Calculated properties

## N2H4 adsorbed on Ir(211) precovered with 1.6 (MeCp) per nm², 1.82 nm² cell
optB88-vdW//rev-vdW-DF2 results
remark: the same calculation in rev-vdW-DF2 missed its lab check on clean surfaces
adsorption energy ΔE_ads (exothermic negative): -1.59 eV

## HI adsorbed on Ru(0001) precovered with 5.9 C2H5 per nm², 1.02 nm² cell
rev-vdW-DF2 results
remark: this method missed its lab check on clean surfaces
adsorption energy ΔE_ads (exothermic negative): -0.25 eV